crystal, symmetry, case, method, remark, result
rhombohedral PdNi6 intermetallic, R-3m, "(11-20) face, 5.0 Å thin film", DFT (LDA), -, electron work function 4.69 eV
triclinic Mn10FeOs intermetallic, P1, -, vdW-DF-cx, doubtful: it includes the strain energy of another functional's geometry, mixing energy relative to Mn5Fe and Mn5Os in the Cm structure -4.865 meV atom⁻¹
tetragonal Ba2Au4Ga3Sn intermetallic, P-4m2, "neutral Au vacancy (V_Au) (site 3 of 3), 30-atom supercell", r²SCAN+SOC, -, DOS near EF (about ±0.4 eV) 0.478 states/eV per atom
monoclinic beryllium diphosphide, C2/c, -, DFT-PBEsol, -, formation energy -0.34 eV per atom